{"formula": "B32 LiCd(111) surface", "case": "3.8 Å film", "xc": "BLYP", "electron work function [eV]": 3.27}
{"formula": "Nb2CS2", "case": "Sb-on-Nb substitution in a sheet, 1 in 14", "xc": "DFT (PBE)", "remark": "doubtful", "electron work function [eV]": 5.35}
{"formula": "GdPt3", "case": "(111) film, about 9 Å thick", "xc": "r2SCAN meta-GGA", "electron work function [eV]": 4.19}
{"formula": "galena (lead(II) sulfide)", "case": "(110) slab, 6.3 Å film", "xc": "DFT (PBEsol)", "electron work function [eV]": 4.31, "experiment": "PbS (Fm-3m): work function 4.8 eV"}
{"formula": "orthorhombic indium monosulfide(010) surface", "case": "21.4 Å film", "xc": "DFT-LDA", "electron work function [eV]": 4.49}
{"formula": "scandia (Sc2O3)", "case": "(0001)-oriented slab, about 7 Å thick, with Se for the outermost O", "xc": "DFT (PBEsol)", "electron work function [eV]": 4.82}
{"formula": "HfTiSi2", "sg": "Pmn21", "case": "(100) surface, 5.5 Å film", "xc": "DFT (PBEsol)", "electron work function [eV]": 4.01}
{"formula": "MnAu2(001) surface", "sg": "I4/mmm, tetragonal", "case": "4.3 Å film", "xc": "DFT (PBE)", "electron work function [eV]": 4.73}
{"formula": "WPdSi(010) surface", "sg": "Pnma, orthorhombic", "case": "3.6 Å film", "xc": "DFT (PBE)", "electron work function [eV]": 4.63}
{"formula": "FeNiB2(100) surface", "sg": "I-4m2, tetragonal", "case": "7.4 Å film", "xc": "DFT (PBE)", "electron work function [eV]": 4.91}
{"formula": "ZnAl2", "sg": "Immm", "case": "(001) surface, 4.2 Å film", "xc": "DFT-LDA", "electron work function [eV]": 4.34}
{"formula": "Nb4C2PS(11-20) surface", "sg": "P-6m2, hexagonal", "case": "6.6 Å film", "xc": "r2SCAN meta-GGA", "electron work function [eV]": 4.10}
{"formula": "NiHgAl4(11-20) surface", "sg": "R-3m, rhombohedral", "case": "6.2 Å film", "xc": "DFT (PBEsol)", "electron work function [eV]": 4.53}
{"formula": "Nb3Au2(001) surface", "sg": "I4/mmm, tetragonal", "case": "22.7 Å film", "xc": "DFT (PBE)", "electron work function [eV]": 4.75}
{"formula": "CoPdAs", "sg": "Pnma", "case": "(010) surface, 5.5 Å film", "xc": "DFT (PBEsol)", "electron work function [eV]": 4.74}
{"formula": "Ta2V(110) surface", "sg": "I4/mmm, tetragonal", "case": "11.2 Å film", "xc": "DFT (PBE)", "electron work function [eV]": 4.88}
{"formula": "Y3ICl2", "case": "sheet", "xc": "r2SCAN meta-GGA", "electron work function [eV]": 4.45}
{"formula": "titanium monosilicide (TiSi)", "sg": "P63/mmc, hexagonal", "case": "(10-10) slab, 11.8 Å film", "xc": "WC", "electron work function [eV]": 4.32}
{"formula": "NbWGe2Si2", "sg": "Cm", "case": "(010) surface, 8.2 Å film", "xc": "r²SCAN+rVV10", "electron work function [eV]": 4.76}
{"formula": "AlB2-type YB2", "sg": "P6/mmm", "case": "(11-20) surface, 11.5 Å film", "xc": "r²SCAN+rVV10", "electron work function [eV]": 3.03}
{"formula": "VPtNi(010) surface", "sg": "Imm2, orthorhombic", "case": "3.7 Å film", "xc": "DFT (PBE)", "electron work function [eV]": 4.64}
{"formula": "diiron arsenide (Fe2As)", "sg": "P4/nmm, tetragonal", "case": "(001) slab, 17.3 Å film", "xc": "r2SCAN meta-GGA", "remark": "doubtful", "electron work function [eV]": 4.14}
{"formula": "WMo2(10-10) surface", "sg": "P-3m1, trigonal", "case": "3.8 Å film", "xc": "DFT (PBE)", "electron work function [eV]": 4.07}
{"formula": "LiGaGe(11-20) surface", "sg": "P63mc, hexagonal", "case": "8.4 Å film", "xc": "DFT (PBEsol)", "electron work function [eV]": 3.78}